triclinic BiMnO5V [P-1, #2] was studied in r2SCAN+U shifted to the HSE06 gap, where its refractive index n for 589 nm light polarised at 45° to the c axis equals 2.25, its RI at 589 nm (vibration direction 44° from b) equals 2.28 and its refractive index at 589 nm in a direction 46° from the a axis equals 2.32.
Within r2SCAN shifted to the HSE06 gap, Zn3B7O13F [R3c] is found to have a refractive index perpendicular to the c axis at 589 nm of 1.68 and an index of refraction for c-polarized light (589 nm) of 1.64.
Within r2SCAN+rVV10 shifted to the HSE06 gap, orthorhombic HgRbSmTe3 [Cmcm, #63] is found to have a refractive index n along [100] at λ = 589 nm of 3.29, an index of refraction along b at a wavelength of 589 nm of 2.97 and an index of refraction for c-polarized light (589 nm) of 3.30.
Within r2SCAN shifted to the HSE06 gap, orthorhombic O4Sc2Sr [Cmcm, #63] is found to have a refractive index n along [100] at λ = 589 nm of 2.02, an index of refraction along b at a wavelength of 589 nm of 2.00 and an index of refraction for c-polarized light (589 nm) of 2.00.
Within r2SCAN+U shifted to the HSE06 gap, monoclinic Cu2F9Ni [C2, #5] is found to have a refractive index n for 589 nm light polarised at 33° to the c axis of 2.08, an index of refraction along b at a wavelength of 589 nm of 2.09 and a refractive index at 589 nm in a direction 33° from the a axis of 2.13.
Within r2SCAN shifted to the HSE06 gap, monoclinic ordered Ba0.5Sr1.5NpN3 [C2/m, #12] is found to have a refractive index n for 589 nm light polarised at 9° to the c axis of 2.71, an index of refraction along b at a wavelength of 589 nm of 2.77 and a n (λ = 589 nm, E nearly ⊥ bc) of 3.13.
Within r2SCAN+rVV10 shifted to the HSE06 gap, triclinic K2NaH2IO6·4H2O [P-1, #2] is found to have a refractive index at 589 nm in a direction 41° from the a axis of 1.59, a refractive index n for 589 nm light polarised at 42° to the c axis of 1.61 and a RI at 589 nm (vibration direction 51° from b) of 1.62.
LiBaPuS3 [Cmcm] was studied in r2SCAN shifted to the HSE06 gap, where its refractive index n along [100] at λ = 589 nm equals 2.76, its index of refraction along b at a wavelength of 589 nm equals 2.30 and its index of refraction for c-polarized light (589 nm) equals 2.40.
monoclinic Ba3O9Ti2V [C2/m, #12] was studied in r2SCAN+U shifted to the HSE06 gap, where its refractive index n for 589 nm light polarised at 43° to the c axis equals 2.36, its RI at 589 nm (vibration direction 10° from b) equals 2.36 and its refractive index at 589 nm in a direction 43° from the a axis equals 2.41.
Within r2SCAN+U shifted to the HSE06 gap, monoclinic F4Li2OV [Cc, #9] is found to have a refractive index at 589 nm normal to the bc plane of 1.55, an index of refraction along b at a wavelength of 589 nm of 1.60 and an index of refraction for c-polarized light (589 nm) of 1.80.
orthorhombic CrPdRb2S4 [Fddd, #70] was studied in r2SCAN+rVV10 shifted to the HSE06 gap, where its refractive index n along [100] at λ = 589 nm equals 4.00, its index of refraction along b at a wavelength of 589 nm equals 2.32 and its index of refraction for c-polarized light (589 nm) equals 2.30.
triclinic ClSSi [P-1, #2] was studied in r2SCAN+rVV10 shifted to the HSE06 gap, where its refractive index n for 589 nm light polarised at 39° to the c axis equals 1.88, its RI at 589 nm (vibration direction 29° from b) equals 1.97 and its refractive index at 589 nm in a direction 29° from the a axis equals 2.08.
Within r2SCAN+rVV10 shifted to the HSE06 gap, triclinic C14H12F2N4S2 [P-1, #2] is found to have a RI at 589 nm (vibration direction 24° from b) of 1.66, a refractive index n for 589 nm light polarised at 38° to the c axis of 2.03 and a refractive index at 589 nm in a direction 6° from the a axis of 2.04.
Within r2SCAN+U shifted to the HSE06 gap, orthorhombic BaDyFe2O5 [Pmma, #51] is found to have a refractive index n along [100] at λ = 589 nm of 2.33, an index of refraction along b at a wavelength of 589 nm of 2.29 and an index of refraction for c-polarized light (589 nm) of 2.23.
Within r2SCAN+rVV10 shifted to the HSE06 gap, monoclinic H2O7Ti3 [C2/m, #12] is found to have an index of refraction along b at a wavelength of 589 nm of 2.03, a refractive index at 589 nm in a direction 25° from the a axis of 2.05 and a refractive index n for 589 nm light polarised at 33° to the c axis of 2.15.
Within r2SCAN+rVV10 shifted to the HSE06 gap, CsRbHfCl6 [P-31c] is found to have a refractive index perpendicular to the c axis at 589 nm of 1.68 and an index of refraction for c-polarized light (589 nm) of 1.66.
tetragonal NiO6PdU [P4_2nm, #102] was studied in r2SCAN+U shifted to the HSE06 gap, where its refractive index perpendicular to the c axis at 589 nm equals 2.96 and its index of refraction for c-polarized light (589 nm) equals 2.98.
orthorhombic C7H6BrCl [Pna2_1, #33] was studied in r2SCAN+rVV10 shifted to the HSE06 gap, where its refractive index n along [100] at λ = 589 nm equals 1.98, its index of refraction along b at a wavelength of 589 nm equals 1.83 and its index of refraction for c-polarized light (589 nm) equals 1.72.
Within r2SCAN+rVV10 shifted to the HSE06 gap, tetragonal Ba2Ca2Sb2Se [I4/mmm, #139] is found to have a refractive index perpendicular to the c axis at 589 nm of 3.79 and an index of refraction for c-polarized light (589 nm) of 3.67.
Within r2SCAN shifted to the HSE06 gap, Ag3Sc3ZrSe8 [R-3m] is found to have a refractive index perpendicular to the c axis at 589 nm of 3.61 and an index of refraction for c-polarized light (589 nm) of 3.20.
Within r2SCAN shifted to the HSE06 gap, monoclinic F6K2Rb3Tl [C2/m, #12] is found to have a refractive index n for 589 nm light polarised at 28° to the c axis of 1.55, a refractive index at 589 nm in a direction 14° from the a axis of 1.55 and an index of refraction along b at a wavelength of 589 nm of 1.56.
Within r2SCAN shifted to the HSE06 gap, triclinic Ag2CdCl6Cu [P1, #1] is found to have a refractive index at 589 nm in a direction 28° from the a axis of 2.39, a refractive index n for 589 nm light polarised at 57° to the c axis of 1.97 and a RI at 589 nm (vibration direction 29° from b) of 2.33.
monoclinic Cl2FGeTl [P2_1/m, #11] was studied in r2SCAN+rVV10 shifted to the HSE06 gap, where its refractive index at 589 nm in a direction 14° from the a axis equals 1.86, its index of refraction along b at a wavelength of 589 nm equals 2.01 and its refractive index n for 589 nm light polarised at 36° to the c axis equals 2.05.
trigonal Cl6InPuSr [P-31c, #163] was studied in r2SCAN+rVV10 shifted to the HSE06 gap, where its refractive index perpendicular to the c axis at 589 nm equals 1.76 and its index of refraction for c-polarized light (589 nm) equals 1.72.
orthorhombic BaHfTe3 [Pnma, #62] was studied in r2SCAN+rVV10 shifted to the HSE06 gap, where its refractive index n along [100] at λ = 589 nm equals 3.88, its index of refraction along b at a wavelength of 589 nm equals 3.80 and its index of refraction for c-polarized light (589 nm) equals 4.05.
Within r2SCAN shifted to the HSE06 gap, trigonal CoH6KMg [P312, #149] is found to have a refractive index perpendicular to the c axis at 589 nm of 1.78 and an index of refraction for c-polarized light (589 nm) of 1.72.
orthorhombic Cl5NaSn2 [Pnnm, #58] was studied in r2SCAN+rVV10 shifted to the HSE06 gap, where its refractive index n along [100] at λ = 589 nm equals 2.08, its index of refraction along b at a wavelength of 589 nm equals 2.14 and its index of refraction for c-polarized light (589 nm) equals 2.18.
Within r2SCAN+rVV10 shifted to the HSE06 gap, rhombohedral AsCaIZn [R-3m, #166] is found to have a refractive index perpendicular to the c axis at 589 nm of 3.05 and an index of refraction for c-polarized light (589 nm) of 2.73.
Within r2SCAN+U shifted to the HSE06 gap, monoclinic CoLi2O3 [C2/m, #12] is found to have an index of refraction for c-polarized light (589 nm) of 2.41, a refractive index at 589 nm normal to the bc plane of 2.69 and an index of refraction along b at a wavelength of 589 nm of 2.79.
Within r2SCAN+U shifted to the HSE06 gap, triclinic Fe4Mg3O24V6 [P-1, #2] is found to have a refractive index at 589 nm in a direction 45° from the a axis of 2.15, a RI at 589 nm (vibration direction 23° from b) of 2.18 and a refractive index n for 589 nm light polarised at 44° to the c axis of 2.21.
monoclinic GeHgI4 [C2/m, #12] was studied in r2SCAN+rVV10 shifted to the HSE06 gap, where its n (λ = 589 nm, E nearly ⊥ bc) equals 3.02, its index of refraction along b at a wavelength of 589 nm equals 3.10 and its refractive index n for 589 nm light polarised at 6° to the c axis equals 3.16.
BFe3O5 ludwigite [Pbam, #55] was studied in r2SCAN+U shifted to the HSE06 gap, where its refractive index n along [100] at λ = 589 nm equals 1.38, its index of refraction along b at a wavelength of 589 nm equals 1.90 and its index of refraction for c-polarized light (589 nm) equals 2.16.